Computed values

## SnSi2 (space group I4/mmm)
LDA results
formation energy: 0.4 eV/atom